DFT results

DFT-HSE06 predicts that the (110) surface of LiScPdGe [F-43m] (8.8 Å film) (remark: doubtful: it includes the strain energy of another functional's geometry) has a γ_surf of 1.14 J m⁻².
r2SCAN+SOC predicts that intermetallic Ir₄Al(101) [#87] (t_film = 9.7 Å) has a γ_surf of 2.90 J m⁻².
DFT-r2SCAN gives GaB₂P₂Sb(112̄0) [#156] (t_film = 7.2 Å) a γ_surf of 0.83 J m⁻².
DFT-HSE06 gives the (001) surface of LaNiCu2 [P-1] (18.0 Å film) (remark: doubtful: it includes the strain energy of another functional's geometry) a γ_surf of 1.15 J m⁻².
PET-OMat-S (machine-learned potential) predicts that ordered CoSn₀.₅Ge₀.₅(001) [#14] (t_film = 10.7 Å) has a γ_surf of 1.75 J m⁻².
r2SCAN+D3(BJ)-ATM gives the (100) face of yttrium copper oxide Y₃CuO [#63] (t_film = 7.1 Å) (remark: doubtful: it includes the strain energy of another functional's geometry) a γ_surf of 1.35 J m⁻².
DFT-HSE06 gives the (100) face of cesium lithium antimonide CsLi₂Sb [#59] (t_film = 19.1 Å) a γ_surf of 0.44 J m⁻².
DFT-r2SCAN gives ordered InSe₀.₅S₀.₅(110) [#31] (t_film = 11.4 Å) a γ_surf of 0.55 J m⁻².
DFT (LDA) predicts that the (100) face of lanthanum nickel aluminum germanide La₂NiAl₄Ge₂ [#139] (t_film = 8.5 Å) (remark: doubtful: it includes the strain energy of another functional's geometry) has a γ_surf of 1.27 J m⁻².
r2SCAN+rVV10 gives the (110) surface of Co3Ga2Al [P4/mmm] (8.0 Å film) (remark: doubtful: it includes the strain energy of another functional's geometry) a γ_surf of 2.20 J m⁻².
DFT-r2SCAN predicts that ordered Cd₀.₂₅Hg₀.₇₅Se₀.₅Te₀.₅(112̄0) [#160] (t_film = 8.9 Å) has a γ_surf of 0.16 J m⁻².
DFT-r2SCAN gives the (010) face of scandium tungsten bismuth oxide Sc₂WBiO₈ [#65] (t_film = 3.4 Å) a γ_surf of 1.03 J m⁻².
DFT-PBEsol gives La₆GeSe₅(010) [#12] (t_film = 12.8 Å) a γ_surf of 0.90 J m⁻².
DFT-HSE06 predicts that AgSbS₂(100) [#13] (t_film = 9.8 Å) has a γ_surf of 0.09 J m⁻².
DFT-PBEsol gives intermetallic AuCuSn₂(101̄0) [#164] (t_film = 3.7 Å) a γ_surf of 0.70 J m⁻².
r2SCAN+SOC gives the (100) surface of SrCa2Zn2 [Cmmm] (8.8 Å film) (remark: doubtful: it includes the strain energy of another functional's geometry) a γ_surf of 0.66 J m⁻².